Task: estimate the PBE+D2 result for Al1 Ga1 In2 S6 [No. 146] (remark: doubtful: it includes the strain energy of another functional's geometry).
Answer: energy of mixing from InGaS3 and InAlS3 in the R32 structure -1.040 meV/atom